DFT results

## CdSr3O4 (space group Cmmm, no. 65)
r2SCAN results
hole mass (along b): 0.76 m_e
hole mass (along c): 3.0 m_e
hole mass (along a): 3.2 m_e